organosilicate glass (SiCOH) with two methyl groups to three Si (modelled as Si27C18O45H54), reaction Si-O + CH3OH → Si-OCH3 + H-O of one molecule with one Si-O bond, at one 1.62 Å bond picked as typical, with the attacked Si bonded to 3 O and 1 C, and the leaving O to 2 Si at an angle of 150° to the bond, at the transition state / r2SCAN+rVV10 (remark: the glass is a bond-switching model) / Bader atomic charge Q of the attacked silicon centre 3.16 e / Bader effective charge of the departing O atom -1.55 e / net atomic charge of the molecule's O from Bader analysis -1.35 e / partial charge (Bader) on the transferred H 0.66 e
a-SiCN:H with 39 at.% H (modeled as Si36N22C28H54), reaction Si-C + HF → Si-F + H-C of one molecule with one Si-C bond, final state of the reaction at one representative bond, initial d(Si–C) = 1.89 Å, attacked Si bound to 3 N + 1 C, leaving C to 2 H + 2 Si, initial angles to the bond at C = 107°, 110°, 115° / r2SCAN+rVV10 (remark: the glass is a bond-switching model) / Bader atomic charge Q of the attacked silicon centre 3.13 e / Bader effective charge of the departing C atom -0.64 e / net atomic charge of the molecule's F from Bader analysis -0.87 e / partial charge (Bader) on the transferred H 0.00 e
OH-containing amorphous SiO2 (OH/Si molar ratio 1/6, cell composition Si36O75H6), reaction Si-O + NH3 → Si-NH2 + H-O of one molecule with one Si-O bond, one 1.62 Å bond taken as typical, in a 137° Si–O–Si linkage with 4 O on the attacked Si and 2 Si on the leaving-group O, on reaching the transition state / r2SCAN+rVV10 (remark: the glass is a bond-switching model) / Bader atomic charge Q of the attacked silicon centre 3.23 e / Bader effective charge of the departing O atom -1.54 e / net atomic charge of the molecule's N from Bader analysis -1.52 e / partial charge (Bader) on the transferred H 0.55 e
a-Si2N2O, reaction Si-O + HF → Si-F + H-O of one molecule with one Si-O bond, at one 1.62 Å bond picked for a low transition state, with the attacked Si bonded to 2 O and 2 N, and the leaving O to 2 Si at an angle of 94° to the bond, before the molecule comes / r2SCAN+rVV10 (remark: a learned potential made the glass) / Bader atomic charge Q of the attacked silicon centre 3.16 e / Bader effective charge of the departing O atom -1.60 e
a-SiO2, reaction Si-O + HBr → Si-Br + H-O of one molecule with one Si-O bond, in the transition-state structure for one 1.64 Å bond of the attacked SiO4 unit, selected for a low-energy TS, the leaving O bridging 2 Si at an angle of 128° / r2SCAN+rVV10 (remark: a learned potential made the glass) / Bader atomic charge Q of the attacked silicon centre 3.16 e / Bader effective charge of the departing O atom -1.55 e / net atomic charge of the molecule's Br from Bader analysis -0.63 e / partial charge (Bader) on the transferred H 0.64 e
amorphous Si3N4, reaction Si-N + HCl → Si-Cl + H-N of one molecule with one Si-N bond, at one 1.66 Å bond picked for a low product, with the attacked Si bonded to 4 N, and the leaving N to 3 Si at angles of 113° and 121° to the bond, before the molecule comes / r2SCAN+rVV10 (remark: a learned potential made the glass) / Bader atomic charge Q of the attacked silicon centre 3.05 e / Bader effective charge of the departing N atom -2.33 e
amorphous SiOCN containing 11 atomic percent hydrogen (modeled as Si40O40N18C10H14), reaction Si-N + NH3 → Si-NH2 + H-N of one molecule with one Si-N bond, at one 1.75 Å bond picked for a low transition state and for a low product, with the attacked Si bonded to 2 O and 2 N, and the leaving N to 3 Si at angles of 125° and 126° to the bond, at the transition state / r2SCAN+rVV10 (remark: the glass is a bond-switching model) / Bader atomic charge Q of the attacked silicon centre 3.18 e / Bader effective charge of the departing N atom -2.15 e / net atomic charge of the molecule's N from Bader analysis -1.54 e / partial charge (Bader) on the transferred H 0.51 e
amorphous SiO_x network with stoichiometry x = 1.75 (represented by Si40O70), reaction Si-O + NH3 → Si-NH2 + H-O of one molecule with one Si-O bond, at one 1.63 Å bond picked as typical, with the attacked Si bonded to 3 O and 1 Si, and the leaving O to 2 Si at an angle of 144° to the bond, with the molecule beside it, before it reacts / r2SCAN+rVV10 (remark: the glass is a bond-switching model) / Bader atomic charge Q of the attacked silicon centre 2.58 e / Bader effective charge of the departing O atom -1.64 e / net atomic charge of the molecule's N from Bader analysis -1.20 e / partial charge (Bader) on the transferred H 0.40 e
amorphous Si42C10O64 cell representing H-free SiOC with 9 at.% C, reaction Si-O + NH3 → Si-NH2 + H-O of one molecule with one Si-O bond, bare site, one Si–O bond (1.67 Å, Si–O–Si angle 158°) chosen for a low-lying TS, with 4 O around the Si to be attacked and 2 Si around the leaving O / r2SCAN+rVV10 (remark: the glass is a bond-switching model) / Bader atomic charge Q of the attacked silicon centre 3.26 e / Bader effective charge of the departing O atom -1.63 e
a-SiN:H with 20 at.% H (Si44N62H26 model), reaction Si-H + H2O → Si-OH + H2 of one molecule with one Si-H bond, at one 1.49 Å bond picked for a low transition state, with the attacked Si bonded to 1 H and 3 N, and the leaving H to 1 Si, with the molecule beside it, before it reacts / r2SCAN+rVV10 (remark: the glass is a bond-switching model) / Bader atomic charge Q of the attacked silicon centre 2.99 e / Bader effective charge of the departing H atom -0.68 e / net atomic charge of the molecule's O from Bader analysis -1.30 e / partial charge (Bader) on the transferred H 0.61 e
fluorosilicate glass (SiOF) with 7% F (modelled as Si36F8O68), reaction Si-O + NH3 → Si-NH2 + H-O of one molecule with one Si-O bond, at one 1.62 Å bond picked as typical, with the attacked Si bonded to 4 O, and the leaving O to 2 Si at an angle of 142° to the bond, in the product / r2SCAN+rVV10 (remark: the glass is a bond-switching model) / Bader atomic charge Q of the attacked silicon centre 3.23 e / Bader effective charge of the departing O atom -1.52 e / net atomic charge of the molecule's N from Bader analysis -1.64 e / partial charge (Bader) on the transferred H 0.68 e
hydrogenated amorphous silicon carbonitride (SiCN:H) with 21% H (modelled as Si46N32C26H28), reaction Si-C + NH3 → Si-NH2 + H-C of one molecule with one Si-C bond, at one 1.88 Å bond picked as typical, with the attacked Si bonded to 2 N and 2 C, and the leaving C to 1 H and 3 Si at angles of 109°, 114° and 116° to the bond, with the molecule beside it, before it reacts / r2SCAN+rVV10 (remark: the glass is a bond-switching model) / Bader atomic charge Q of the attacked silicon centre 2.85 e / Bader effective charge of the departing C atom -1.88 e / net atomic charge of the molecule's N from Bader analysis -1.20 e / partial charge (Bader) on the transferred H 0.42 e
organosilicate glass (SiCOH) with 25% of the bridging O atoms replaced by CH2 (Si32C16O48H32 supercell), reaction Si-C + H2O → Si-OH + H-C of one molecule with one Si-C bond, unreacted molecule next to one representative bond, d(Si–C) = 1.86 Å, attacked Si bound to 2 O + 2 C, leaving C to 2 H + 2 Si, angles to the bond at C = 108°, 110°, 118° / r2SCAN+rVV10 (remark: the glass is a bond-switching model) / Bader atomic charge Q of the attacked silicon centre 3.03 e / Bader effective charge of the departing C atom -1.48 e / net atomic charge of the molecule's O from Bader analysis -1.28 e / partial charge (Bader) on the transferred H 0.62 e
borophosphosilicate glass with three B and two P to 14 Si (modelled as Si28B6P4O75), reaction Si-O + NH3 → Si-NH2 + H-O of one molecule with one Si-O bond, at one 1.61 Å bond picked as typical, with the attacked Si bonded to 4 O, and the leaving O to 2 Si at an angle of 150° to the bond, at the transition state / r2SCAN+rVV10 (remark: the glass is a bond-switching model) / Bader atomic charge Q of the attacked silicon centre 3.23 e / Bader effective charge of the departing O atom -1.49 e / net atomic charge of the molecule's N from Bader analysis -1.55 e / partial charge (Bader) on the transferred H 0.57 e
hydrogenated amorphous silicon carbide (SiC:H) with 42% H (modelled as Si40C44H60), reaction Si-CH3 + NH3 → Si-NH2 + CH4 of one molecule with one Si-CH3 bond, at one 1.87 Å bond picked for a low transition state, with the attacked Si bonded to 1 H and 3 C, and the leaving C to 3 H and 1 Si at angles of 107°, 112° and 114° to the bond, in the product / r2SCAN+rVV10 (remark: the glass is a bond-switching model) / Bader atomic charge Q of the attacked silicon centre 2.80 e / net atomic charge of the molecule's N from Bader analysis -1.61 e
SiN:H (Si-rich, amorphous, H content 13 at.%, model Si52N56H16), reaction Si-N + H2O → Si-OH + H-N of one molecule with one Si-N bond, at one 1.81 Å bond picked for a low product, with the attacked Si bonded to 1 H, 2 N and 1 Si, and the leaving N to 3 Si at angles of 107° and 133° to the bond, at the transition state / r2SCAN+rVV10 (remark: the glass is a bond-switching model) / Bader atomic charge Q of the attacked silicon centre 2.26 e / Bader effective charge of the departing N atom -2.18 e / net atomic charge of the molecule's O from Bader analysis -1.37 e / partial charge (Bader) on the transferred H 0.59 e
amorphous SiBCN containing 8 atomic percent hydrogen (modeled as Si28B24N54C8H10), reaction Si-N + H2 → Si-H + H-N of one molecule with one Si-N bond, at one 1.75 Å bond picked as typical, with the attacked Si bonded to 4 N, and the leaving N to 1 B and 2 Si at angles of 109° and 129° to the bond, with the molecule beside it, before it reacts / r2SCAN+rVV10 (remark: the glass is a bond-switching model) / Bader atomic charge Q of the attacked silicon centre 3.08 e / Bader effective charge of the departing N atom -2.28 e / net atomic charge of the molecule's attacking H from Bader analysis 0.00 e / partial charge (Bader) on the transferred H 0.00 e
a-Si4O5N2, reaction Si-O + H2O → Si-OH + H-O of one molecule with one Si-O bond, selected typical bond: 1.62 Å, target Si coordination: 3 O and 1 N, leaving O coordination: 2 Si, bond angle at that O: 124°, reported for the transition state / r2SCAN+rVV10 (remark: a learned potential made the glass; the attacked bond doesn't fully break; a higher saddle may lie on the way) / Bader atomic charge Q of the attacked silicon centre 3.24 e / Bader effective charge of the departing O atom -1.54 e / net atomic charge of the molecule's O from Bader analysis -1.45 e / partial charge (Bader) on the transferred H 0.69 e
Si22C22O33H66 model of organosilicate glass (SiCOH) with a methyl-to-silicon ratio of 1, reaction Si-O + H2O → Si-OH + H-O of one molecule with one Si-O bond, selected typical bond: 1.63 Å, target Si coordination: 3 O and 1 C, leaving O coordination: 2 Si, bond angle at that O: 148°, reported for the transition state / r2SCAN+rVV10 (remark: the glass is a bond-switching model) / Bader atomic charge Q of the attacked silicon centre 3.14 e / Bader effective charge of the departing O atom -1.54 e / net atomic charge of the molecule's O from Bader analysis -1.38 e / partial charge (Bader) on the transferred H 0.66 e
B-doped silica glass with B/Si = 4/15 (simulated as Si30B8O72), reaction Si-O + HF → Si-F + H-O of one molecule with one Si-O bond, bare site, one Si–O bond (1.62 Å, Si–O–Si angle 130°) chosen for a low-lying TS, with 4 O around the Si to be attacked and 2 Si around the leaving O / r2SCAN+rVV10 (remark: the glass is a bond-switching model) / Bader atomic charge Q of the attacked silicon centre 3.26 e / Bader effective charge of the departing O atom -1.64 e
hydrogenated amorphous silicon (a-Si:H) containing 10% hydrogen (H12Si108 supercell), reaction Si-Si + H2 → Si-H + H-Si of one molecule with one Si-Si bond, at one 2.33 Å bond picked as typical, with the attacked Si bonded to 4 Si, and the leaving Si to 4 Si at angles of 89°, 111° and 134° to the bond, before the molecule comes / r2SCAN+rVV10 (remark: a learned potential made the glass) / Bader atomic charge Q of the attacked silicon centre 0.02 e / Bader effective charge of the departing Si atom 0.10 e